Compound	Symmetry	Case	Functional	Result
Zn<sub>2</sub>MgS<sub>2</sub>Se	No. 156	-1.5% biaxial strain parallel to (0001)	PBE	lowest optical-branch frequency at the BZ center (negative for an imaginary mode) 53.80 cm^-1; ε<sub>∞</sub> (isotropic average) 5.617; static refractive index n(0) averaged over directions 2.370
NiCo<sub>2</sub>Pt	No. 123	-	MACE-MPA-0 (machine-learned potential)	lowest optical-branch frequency at the BZ center (negative for an imaginary mode) 112.7 cm^-1
Al<sub>3</sub>YIn<sub>2</sub>N<sub>6</sub>	No. 8	-	SevenNet-0 (machine-learned potential)	lowest optical-branch frequency at the BZ center (negative for an imaginary mode) 85.96 cm^-1
Zr<sub>3</sub>GeO<sub>8</sub>	No. 123	-	LDA	lowest optical-branch frequency at the BZ center (negative for an imaginary mode) -365.7 cm^-1
SrLu2SnO6	R32	-	MACE-MPA-0 (machine-learned potential)	lowest optical-branch frequency at the BZ center (negative for an imaginary mode) -176.8 cm^-1
GaInPAs	No. 160	-0.5% biaxial strain parallel to (0001)	PBEsol	lowest optical-branch frequency at the BZ center (negative for an imaginary mode) 52.29 cm^-1
Nb<sub>2</sub>SrLiO<sub>6</sub>	No. 65	-	MACE-MPA-0 (machine-learned potential)	lowest optical-branch frequency at the BZ center (negative for an imaginary mode) -243.8 cm^-1
CuScTe<sub>2</sub>	No. 156	+2% strain along the [11-20] axis, no transverse cell relaxation	PBE	lowest optical-branch frequency at the BZ center (negative for an imaginary mode) 61.73 cm^-1
marcasite-type FeP2	Pnnm	+4.5% biaxial strain in the (001) plane	PBEsol	lowest optical-branch frequency at the BZ center (negative for an imaginary mode) 195.4 cm^-1
MoSi2-type Au<sub>2</sub>Al	-	-	PBE	lowest optical-branch frequency at the BZ center (negative for an imaginary mode) 52.02 cm^-1
LuLa<sub>3</sub>O<sub>6</sub>	No. 8	-	MACE-MPA-0 (machine-learned potential)	lowest optical-branch frequency at the BZ center (negative for an imaginary mode) 61.21 cm^-1
NiCoFe<sub>2</sub>	No. 166	-	PET-OMat-S (machine-learned potential)	lowest optical-branch frequency at the BZ center (negative for an imaginary mode) 85.24 cm^-1
In4PAs3	Pmm2	+1.2% biaxial strain in the (001) plane	PBE	lowest optical-branch frequency at the BZ center (negative for an imaginary mode) 47.57 cm^-1
CdTiPAs	R3m	+2% biaxial strain in the (0001) plane, other dimensions held	PET-MAD-S 1.6 (machine-learned potential)	lowest optical-branch frequency at the BZ center (negative for an imaginary mode) 56.23 cm^-1
w-InN	-	-	PET-OMat-S (machine-learned potential)	lowest optical-branch frequency at the BZ center (negative for an imaginary mode) 88.03 cm^-1
CrBr3	R-3	-	r2SCAN+rVV10	lowest optical-branch frequency at the BZ center (negative for an imaginary mode) 74.36 cm^-1